{"formula": "w-AlN", "case": "Tc-on-Al substitution (Tc_Al), charge +2, spin 1, about C3v symmetry, nucleus: Al with 4 N at 1.87 to 1.96 Å, 3.19 Å from the atom with the most spin, mean of 3 alike", "xc": "DFT-HSE06", "remark": "the isotropic part lacks core polarization", "isotropic ²⁷Al hyperfine coupling a [MHz]": 5.90, "axial ²⁷Al hyperfine coupling b (A∥ = a + 2b) [MHz]": 1.33}
{"formula": "α-Al2O3", "case": "Co interstitial defect (Co_i), charge +2, spin 3/2, about Ci symmetry, nucleus: Al with 6 O at 1.81 to 2.08 Å, 2.84 Å from the atom with the most spin, mean of 2 alike", "xc": "DFT-HSE06", "remark": "the isotropic part lacks core polarization", "isotropic ²⁷Al hyperfine coupling a [MHz]": 0.74, "axial ²⁷Al hyperfine coupling b (A∥ = a + 2b) [MHz]": 0.83}